Computed values

hexagonal Hf2Zr2Al3 in No. 191, +1% (0001) biaxial strain by LAK => average DOS within approximately ±0.2 eV of the Fermi level 0.409 states/eV per atom